DFT results

monoclinic La2BiO5 in P21/c; r²SCAN with spin–orbit coupling (remark: The undoped crystal's own electrons and holes change the coefficient by 10 μV/K or more up to 10²⁰ per cm³ at 300 K, up to 10²⁰ at 600 K and up to 10²¹ at 900 K, and the second set's often at heavier doping and lower temperature too. Those values, of which some even have their sign reversed, hang on the gap, and on giving electrons and holes the same relaxation time. r2SCAN usually makes a gap too narrow. HSE06 gives these bands a gap of 0.11 eV); undoped carriers of each sign (300 K): 2.9e+19 per cm³; undoped carriers of each sign (600 K): 1.3e+20 per cm³; undoped carriers of each sign (900 K): 2.9e+20 per cm³
monoclinic Ba3Sr2CaTe6 in C2/m; r²SCAN with spin–orbit coupling; undoped carriers of each sign (900 K): 2.3e+15 per cm³
tetragonal Tm2CdGe2 in P4/mbm; HSE06; undoped carriers of each sign (300 K): 1.3e+21 per cm³; undoped carriers of each sign (600 K): 1.4e+21 per cm³; undoped carriers of each sign (900 K): 1.4e+21 per cm³
Cd5OS4 in I-4m2; r²SCAN with spin–orbit coupling (remark: The undoped crystal's own electrons and holes change the coefficient by 10 μV/K or more up to 10¹⁸ per cm³ at 900 K, and the second set's often at heavier doping and lower temperature too. Those values hang on the gap, and on giving electrons and holes the same relaxation time. r2SCAN usually makes a gap too narrow. HSE06 gives these bands a gap of 1.72 eV); undoped carriers of each sign (900 K): 4.7e+16 per cm³
monoclinic niobium diphosphide (NbP2) in C2/m; HSE06 with spin–orbit coupling; undoped carriers of each sign (300 K): 4.1e+19 per cm³; undoped carriers of each sign (600 K): 6.6e+19 per cm³; undoped carriers of each sign (900 K): 1.1e+20 per cm³
HfGeTe4 in Cmc21; r²SCAN with spin–orbit coupling (remark: The undoped crystal's own electrons and holes change the coefficient by 10 μV/K or more up to 10¹⁸ per cm³ at 600 K and up to 10¹⁹ at 900 K, and the second set's often at heavier doping and lower temperature too. Those values hang on the gap, and on giving electrons and holes the same relaxation time. r2SCAN usually makes a gap too narrow. HSE06 gives these bands a gap of 0.64 eV); undoped carriers of each sign (300 K): 4.5e+15 per cm³; undoped carriers of each sign (600 K): 8.2e+17 per cm³; undoped carriers of each sign (900 K): 7.2e+18 per cm³
Al4SiC4 in P63mc; r²SCAN with spin–orbit coupling; undoped carriers of each sign (900 K): 2.3e+16 per cm³
rhombohedral PbSnTe2 in R-3m; r²SCAN with spin–orbit coupling (remark: The undoped crystal's own electrons and holes change the coefficient by 10 μV/K or more up to 10¹⁸ per cm³ at 300 K, up to 10¹⁹ at 600 K and up to 10²⁰ at 900 K, and the second set's often at heavier doping and lower temperature too. Those values hang on the gap, and on giving electrons and holes the same relaxation time. r2SCAN usually makes a gap too narrow. HSE06 gives these bands a gap of 0.06 eV); undoped carriers of each sign (300 K): 4.4e+17 per cm³; undoped carriers of each sign (600 K): 4.2e+18 per cm³; undoped carriers of each sign (900 K): 1.8e+19 per cm³
Ag2CuPSe4 in I-4; HSE06 with spin–orbit coupling; undoped carriers of each sign (900 K): 2.4e+16 per cm³
rhombohedral platinum(IV) sulfide (PtS2) in R-3m; r²SCAN with spin–orbit coupling (remark: The undoped crystal's own electrons and holes change the coefficient by 10 μV/K or more up to 10¹⁹ per cm³ at 900 K, and the second set's often at heavier doping and lower temperature too. Those values, of which some even have their sign reversed, hang on the gap, and on giving electrons and holes the same relaxation time. r2SCAN usually makes a gap too narrow. HSE06 gives these bands a gap of 1.55 eV); undoped carriers of each sign (600 K): 2.6e+16 per cm³; undoped carriers of each sign (900 K): 1.2e+18 per cm³
stannite-type Cu2HgSnS4; r²SCAN with spin–orbit coupling (remark: The undoped crystal's own electrons and holes change the coefficient by 10 μV/K or more up to 10¹⁹ per cm³ at 300 K, up to 10²⁰ at 600 K and up to 10²⁰ at 900 K, and the second set's often at heavier doping and lower temperature too. Those values, of which some even have their sign reversed, hang on the gap, and on giving electrons and holes the same relaxation time. r2SCAN usually makes a gap too narrow. HSE06 gives these bands a gap of 0.70 eV); undoped carriers of each sign (300 K): 1.6e+18 per cm³; undoped carriers of each sign (600 K): 8e+18 per cm³; undoped carriers of each sign (900 K): 2.1e+19 per cm³
orthorhombic SrCaZnSbP in Cmc21; r²SCAN with spin–orbit coupling (remark: The undoped crystal's own electrons and holes change the coefficient by 10 μV/K or more up to 10¹⁸ per cm³ at 600 K and up to 10¹⁹ at 900 K, and the second set's often at heavier doping and lower temperature too. Those values hang on the gap, and on giving electrons and holes the same relaxation time. r2SCAN usually makes a gap too narrow. HSE06 gives these bands a gap of 0.61 eV); undoped carriers of each sign (300 K): 1.9e+16 per cm³; undoped carriers of each sign (600 K): 1.3e+18 per cm³; undoped carriers of each sign (900 K): 6.9e+18 per cm³
cobalt triphosphide skutterudite; r²SCAN with spin–orbit coupling (remark: The undoped crystal's own electrons and holes change the coefficient by 10 μV/K or more up to 10¹⁹ per cm³ at 300 K, up to 10¹⁹ at 600 K and up to 10²⁰ at 900 K, and the second set's often at heavier doping and lower temperature too. Those values hang on the overlap, and on giving electrons and holes the same relaxation time. r2SCAN can close a real gap. HSE06 gives these bands a gap of 0.17 eV); undoped carriers of each sign (300 K): 1.6e+19 per cm³; undoped carriers of each sign (600 K): 3.8e+19 per cm³; undoped carriers of each sign (900 K): 6.8e+19 per cm³
orthorhombic BaYAgTeSe2 in Cmcm; r²SCAN with spin–orbit coupling; undoped carriers of each sign (600 K): 6e+14 per cm³; undoped carriers of each sign (900 K): 5.4e+16 per cm³
Hg4Se3S in Pmn21; r²SCAN with spin–orbit coupling (remark: The undoped crystal's own electrons and holes change the coefficient by 10 μV/K or more up to 10¹⁹ per cm³ at 300 K, up to 10²⁰ at 600 K and up to 10²⁰ at 900 K, and the second set's often at heavier doping and lower temperature too. Those values, of which some even have their sign reversed, hang on the gap, and on giving electrons and holes the same relaxation time. r2SCAN usually makes a gap too narrow. HSE06 gives these bands a gap of 0.01 eV); undoped carriers of each sign (300 K): 2.6e+18 per cm³; undoped carriers of each sign (600 K): 8.3e+18 per cm³; undoped carriers of each sign (900 K): 1.7e+19 per cm³
trigonal BaSi2 in P-3m1; HSE06 with spin–orbit coupling; undoped carriers of each sign (300 K): 1.4e+21 per cm³; undoped carriers of each sign (600 K): 1.5e+21 per cm³; undoped carriers of each sign (900 K): 1.5e+21 per cm³
cubic ordered In0.75Ga0.25P in P-43m; HSE06 with spin–orbit coupling; undoped carriers of each sign (900 K): 1.5e+15 per cm³
Li2TaO3 in C2/m; HSE06 with spin–orbit coupling; undoped carriers of each sign (900 K): 5.1e+16 per cm³
orthorhombic Ge3Te2Se in Pmmn; r²SCAN with spin–orbit coupling (remark: The undoped crystal's own electrons and holes change the coefficient by 10 μV/K or more up to 10¹⁹ per cm³ at 600 K and up to 10²⁰ at 900 K, and the second set's often at heavier doping and lower temperature too. Those values hang on the gap, and on giving electrons and holes the same relaxation time. r2SCAN usually makes a gap too narrow. HSE06 gives these bands a gap of 0.45 eV); undoped carriers of each sign (300 K): 8.9e+16 per cm³; undoped carriers of each sign (600 K): 3.5e+18 per cm³; undoped carriers of each sign (900 K): 1.9e+19 per cm³
MoSeS in P-3m1; r²SCAN with spin–orbit coupling (remark: The undoped crystal's own electrons and holes change the coefficient by 10 μV/K or more up to 10¹⁹ per cm³ at 900 K, and the second set's often at heavier doping and lower temperature too. Those values hang on the gap, and on giving electrons and holes the same relaxation time. r2SCAN usually makes a gap too narrow. HSE06 gives these bands a gap of 1.26 eV); undoped carriers of each sign (600 K): 4.1e+16 per cm³; undoped carriers of each sign (900 K): 1.2e+18 per cm³
tetragonal ZnIn2GeN4 in I-42m; r²SCAN with spin–orbit coupling (remark: The undoped crystal's own electrons and holes change the coefficient by 10 μV/K or more up to 10¹⁹ per cm³ at 900 K, and the second set's often at heavier doping and lower temperature too. Those values hang on the gap, and on giving electrons and holes the same relaxation time. r2SCAN usually makes a gap too narrow. HSE06 gives these bands a gap of 1.54 eV); undoped carriers of each sign (600 K): 1.6e+16 per cm³; undoped carriers of each sign (900 K): 4.2e+17 per cm³
triclinic AgP15 in P-1; HSE06 with spin–orbit coupling; undoped carriers of each sign (900 K): 8.4e+15 per cm³
triclinic In5SnSb3Te in P1; r²SCAN with spin–orbit coupling (remark: The undoped crystal's own electrons and holes change the coefficient by 10 μV/K or more up to 10¹⁹ per cm³ at 300 K, up to 10¹⁹ at 600 K and up to 10²⁰ at 900 K, and the second set's often at heavier doping and lower temperature too. Those values, of which some even have their sign reversed, hang on the gap, and on giving electrons and holes the same relaxation time. r2SCAN usually makes a gap too narrow. HSE06 gives these bands a gap of 0.12 eV); undoped carriers of each sign (300 K): 4.1e+17 per cm³; undoped carriers of each sign (600 K): 1.6e+18 per cm³; undoped carriers of each sign (900 K): 4.4e+18 per cm³
tetragonal Ag2CuPTe4 in I-4; r²SCAN with spin–orbit coupling (remark: The undoped crystal's own electrons and holes change the coefficient by 10 μV/K or more up to 10¹⁹ per cm³ at 300 K, up to 10²⁰ at 600 K and up to 10²⁰ at 900 K, and the second set's often at heavier doping and lower temperature too. Those values hang on the overlap, and on giving electrons and holes the same relaxation time. r2SCAN can close a real gap. HSE06 gives these bands a gap of 0.37 eV); undoped carriers of each sign (300 K): 1.2e+19 per cm³; undoped carriers of each sign (600 K): 3.4e+19 per cm³; undoped carriers of each sign (900 K): 7.7e+19 per cm³
trigonal BaCa2Bi2 in P-3m1; HSE06 with spin–orbit coupling; undoped carriers of each sign (600 K): 8.6e+14 per cm³; undoped carriers of each sign (900 K): 9.2e+16 per cm³
half-Heusler DyNiBi; r²SCAN with spin–orbit coupling (remark: The undoped crystal's own electrons and holes change the coefficient by 10 μV/K or more up to 10¹⁸ per cm³ at 300 K, up to 10¹⁹ at 600 K and up to 10²⁰ at 900 K, and the second set's often at heavier doping and lower temperature too. Those values, of which some even have their sign reversed, hang on the gap, and on giving electrons and holes the same relaxation time. In the DFT code and without spin-orbit coupling, HSE06 gives these bands a gap of 0.31 eV); undoped carriers of each sign (300 K): 2.8e+17 per cm³; undoped carriers of each sign (600 K): 8.7e+18 per cm³; undoped carriers of each sign (900 K): 3.5e+19 per cm³
NiRhP in P4/nmm; r²SCAN with spin–orbit coupling (remark: The undoped crystal's own electrons and holes change the coefficient by 10 μV/K or more up to 10²¹ per cm³ at 300 K, up to 10²¹ at 600 K and up to 10²¹ at 900 K, and the second set's often at heavier doping and lower temperature too. Those values, of which some even have their sign reversed, hang on the overlap, and on giving electrons and holes the same relaxation time. r2SCAN can close a real gap); undoped carriers of each sign (300 K): 1.6e+21 per cm³; undoped carriers of each sign (600 K): 1.7e+21 per cm³; undoped carriers of each sign (900 K): 1.8e+21 per cm³
Bi2Ge3Te6 in R3m; HSE06 with spin–orbit coupling; undoped carriers of each sign (300 K): 2.9e+19 per cm³; undoped carriers of each sign (600 K): 8.7e+19 per cm³; undoped carriers of each sign (900 K): 1.7e+20 per cm³
orthorhombic ScCuSi in Pnma; HSE06 with spin–orbit coupling; undoped carriers of each sign (300 K): 8.2e+20 per cm³; undoped carriers of each sign (600 K): 9.1e+20 per cm³; undoped carriers of each sign (900 K): 1e+21 per cm³
orthorhombic Lu3BC3 in Cmcm; r²SCAN with spin–orbit coupling (remark: The undoped crystal's own electrons and holes change the coefficient by 10 μV/K or more up to 10²¹ per cm³ at 300 K, up to 10²¹ at 600 K and up to 10²¹ at 900 K, and the second set's often at heavier doping and lower temperature too. Those values, of which some even have their sign reversed, hang on the overlap, and on giving electrons and holes the same relaxation time. r2SCAN can close a real gap. HSE06 gives these bands no gap); undoped carriers of each sign (300 K): 8.2e+20 per cm³; undoped carriers of each sign (600 K): 8.5e+20 per cm³; undoped carriers of each sign (900 K): 9.1e+20 per cm³
tetragonal Cd4TeSe2S in I-42m; r²SCAN with spin–orbit coupling (remark: The undoped crystal's own electrons and holes change the coefficient by 10 μV/K or more up to 10¹⁸ per cm³ at 900 K, and the second set's often at heavier doping and lower temperature too. Those values hang on the gap, and on giving electrons and holes the same relaxation time. r2SCAN usually makes a gap too narrow. HSE06 gives these bands a gap of 1.43 eV); undoped carriers of each sign (600 K): 7.6e+14 per cm³; undoped carriers of each sign (900 K): 4.3e+16 per cm³
W2MoTe4Se2 in P3m1; HSE06 with spin–orbit coupling; undoped carriers of each sign (300 K): 8.9e+15 per cm³; undoped carriers of each sign (600 K): 9.1e+17 per cm³; undoped carriers of each sign (900 K): 5.4e+18 per cm³